1. Fm-3m AgBr (100)/F-43m AlAs (100) heterostructure: r²SCAN+rVV10 with HSE06 band edges valence band discontinuity ΔEv (positive if higher in AgBr) -1.67 eV, conduction band discontinuity ΔEc (positive if higher in AgBr) -1.71 eV
2. Fm-3m BaS (100)/P-3m1 Ag2BaS2 (0001) heterostructure: r²SCAN+rVV10 with HSE06 band edges valence band discontinuity ΔEv (positive if higher in BaS) -0.401 eV, conduction band discontinuity ΔEc (positive if higher in BaS) 0.678 eV